First-principles data

[DFT-r2SCAN] K2NaH2F (No. 8): minimum first-shell coordination distance d_min of K = 2.589 angstrom, first-shell K bond distance (max.) = 2.819 angstrom
[DFT-r2SCAN] K2CdSnS4 (No. 5): minimum first-shell coordination distance d_min of K = 3.042 angstrom, first-shell K bond distance (max.) = 3.546 angstrom
[DFT-HSE06] KLiSnS2 (No. 12): minimum first-shell coordination distance d_min of K = 3.174 angstrom, first-shell K bond distance (max.) = 3.654 angstrom
[DFT-HSE06] K2S2O5 (No. 11): minimum first-shell coordination distance d_min of K = 2.735 angstrom, first-shell K bond distance (max.) = 3.025 angstrom